Simulation summary

| compound | space group | functional | result |
|---|---|---|---|
| LiBe4P3 | Cm | r2SCAN | bulk modulus B 83 GPa |
| CaLa2IrO6 | C2/c | r2SCAN | crystallographic density Dx 6.87 g/cm³; formation energy ΔEcp relative to the most competing phases 80 meV/atom; energy of cohesion 6.14 eV atom⁻¹ |
| YMo4N5 | Pbcm | r2SCAN | crystallographic density Dx 7.01 g/cm³; formation energy ΔEcp relative to the most competing phases 206 meV/atom; energy of cohesion 5.70 eV atom⁻¹; electronic density of states at the Fermi level N(EF) 0.21 per eV per atom |
| CsCoPdAs2 | I-4m2 | r2SCAN | volume per atom 24 Å³/atom |